formula	space group	theory	result
tetragonal Ta<sub>4</sub>Fe<sub>4</sub>Si<sub>7</sub>	I4/mmm	DFT (r2SCAN)	heat of formation -0.5 eV per atom
rhombohedral PdPt<sub>2</sub>Ga<sub>2</sub>	R-3m	DFT (r2SCAN)	absolute value of eQV_zz/h at the gallium nucleus 28.8 MHz; highest zero-field quadrupole resonance frequency of the Ga nuclei 14.4 MHz